Formula	Space group	Case	Functional	Theoretical maximum gap around the Fermi energy [eV]	Theoretical electronic gap between occupied and empty levels [eV]	experimental value
wurtzite AlN	P63mc	As substituting for N, 1 in 18	rSCAN	3.441	3.441	undoped AlN (2H, P63mc): band gap 6.2 eV (300 K)
CsKHCl	P4mm, no. 99	-	HSE	4.041	4.041	-
Cd2HgSeTe2	P3m1	-	HSEsol	0.392	0.392	-
GeC7	P-43m, no. 215	-	r²SCAN	2.607	2.607	-